{"compound": "wurtzite GaN", "system": "interstitial Ti atom (Ti_i), charge +1, spin 3/2, about C3v symmetry, nucleus: Ga with 4 N at 1.92 to 2.04 Å and 1 Ti at 2.56 Å, 2.56 Å from the atom with the most spin, mean of 3 alike", "method": "DD-PBE0 on HSE06 geometries", "remark": "the ground state is unsure; the isotropic part lacks core polarization", "isotropic hf interaction constant a of ⁶⁹Ga [MHz]": -14.9, "Ga-69 dipolar hyperfine constant A_dip (A∥ = A_iso + 2A_dip) [MHz]": 3.10}
{"compound": "beta-Ga2O3", "system": "interstitial N atom (N_i), charge +1, spin 1, about Cs symmetry, nucleus: Ga with 5 O at 1.91 to 2.09 Å and 1 N at 2.04 Å, 2.04 Å from the atom with the most spin, mean of 2 alike", "method": "HSE06", "remark": "the isotropic part lacks core polarization", "isotropic hf interaction constant a of ⁶⁹Ga [MHz]": 70.3, "Ga-69 dipolar hyperfine constant A_dip (A∥ = A_iso + 2A_dip) [MHz]": 9.94}
{"compound": "InGaZnO4", "space_group": "P2/m", "system": "gallium–oxygen divacancy (VGa–VO), Ga and Zn ordered in rows, charge 0, spin 1/2, on the O site with 2 Ga and 2 Zn at a mean 1.99 Å, about C1 symmetry, nucleus: Ga with 5 O at 1.88 to 2.12 Å, 3.86 Å from the atom with the most spin", "method": "HSE06", "remark": "the isotropic part lacks core polarization", "isotropic hf interaction constant a of ⁶⁹Ga [MHz]": -11.1, "Ga-69 dipolar hyperfine constant A_dip (A∥ = A_iso + 2A_dip) [MHz]": 1.45}
{"compound": "ZB GaAs", "system": "antisite As on the Ga sublattice (AsGa), charge +1, spin 1/2, about Td symmetry, nucleus: Ga with 4 As at 2.45 to 2.46 Å, 4.63 Å from the atom with the most spin, mean of 12 alike", "method": "r2SCAN on HSE06 geometries", "remark": "the isotropic part lacks core polarization; in a test radical the isotropic part was over 25% off the all-electron value", "isotropic hf interaction constant a of ⁶⁹Ga [MHz]": -0.99, "Ga-69 dipolar hyperfine constant A_dip (A∥ = A_iso + 2A_dip) [MHz]": -0.13}
{"compound": "diamond cubic Si", "space_group": "Fd-3m", "system": "Ga on Si's site next to interstitial Fe, charge +1, spin 2, about Cs symmetry, nucleus: Ga with 4 Si at 2.34 to 2.49 Å and 1 Fe at 2.43 Å, part of the defect, 2.43 Å from the atom with the most spin", "method": "DD-PBE0 on HSE06 geometries", "remark": "the isotropic part lacks core polarization", "isotropic hf interaction constant a of ⁶⁹Ga [MHz]": -14.7, "Ga-69 dipolar hyperfine constant A_dip (A∥ = A_iso + 2A_dip) [MHz]": -4.96}
{"compound": "alpha-Al2O3", "system": "Ga atom occupying an Al lattice site (GaAl), charge +1, spin 1/2, about C1 symmetry, nucleus: Ga with 5 O at 1.83 to 2.04 Å, part of the defect, 2.4 Å from the atom with the most spin", "method": "DD-PBE0 on HSE06 geometries", "remark": "the isotropic part lacks core polarization", "isotropic hf interaction constant a of ⁶⁹Ga [MHz]": -59.3, "Ga-69 dipolar hyperfine constant A_dip (A∥ = A_iso + 2A_dip) [MHz]": 1.57}
{"compound": "α-quartz SiO2", "system": "Ga–H complex (Ga_Si–H_i), charge +1, spin 1/2, about C1 symmetry, nucleus: Ga with 4 O at 1.74 to 1.92 Å, part of the defect, 1.91 Å from the atom with the most spin", "method": "HSE06", "remark": "HSE06, which gave the structure, may spread the hole too far; the isotropic part lacks core polarization", "isotropic hf interaction constant a of ⁶⁹Ga [MHz]": -86.2, "Ga-69 dipolar hyperfine constant A_dip (A∥ = A_iso + 2A_dip) [MHz]": 1.52}